Computed values

InGaZnO4 in the amorphous phase, O atom (bonded to 1 In, 1 Ga and 1 Zn; 3.30 Å from the defect) at an O vacancy holding one H (charge +1; as H on metal; the missing O was bonded to 2 In and 1 Ga; nearest metals Ga at 1.8 Å, In at 2.2 Å, In at 3.0 Å, Ga at 3.7 Å and Ga at 3.7 Å)
functional: HSE06 on r2SCAN geometries
remark: such values missed their lab check; a learned potential made the glass
¹⁷O QCC (C_Q): 5.09 MHz

methylated amorphous SiO2 (a model of SiOCH), with 2.8 Si-CH3 and 1.4 OH per nm², reaction O-H* + Hf(NMe2)4 → O-Hf(NMe2)3* + HNMe2 (Hf(NMe2)4 = tetrakis(dimethylamido)hafnium) at a full inhibitor layer of (dimethylamino)trimethylsilane (bound by SiMe3(NMe2) + H* → SiC3H9* + C2H7N; 0.7 per nm²), 1.45 nm² cell, gas at 10 Pa
functional: transition-state theory on rev-vdW-DF2//r2SCAN+rVV10
remark: not checked against measurements; from a constrained structure, not a true saddle; one patch of a glass that a learned potential made; the slab may have a lower form; the top may be a constrained point on the way into the layer; with estimated vibrations
Arrhenius parameter E_a for the rate constant from the adsorbed state at 250 °C: 0.64 eV
log k (base 10, k in s⁻¹) for the surface reaction from the adsorbed state at 250 °C: 3.8
log10 k_r (reverse reaction, k_r in s⁻¹) at 250 °C: 0.1
log10 of the reactive sticking coefficient at 250 °C: -9.0